At the r²SCAN level, CsBiO<sub>2</sub> (C2/c) shows a centre of the most intense infrared absorption band of 221 1/cm, an infrared intensity I<sub>IR</sub> of the strongest IR-active phonon of 1123 km/mol, a total integrated IR intensity of 2155 km/mol and a highest LO frequency of the IR-active modes of 595 1/cm.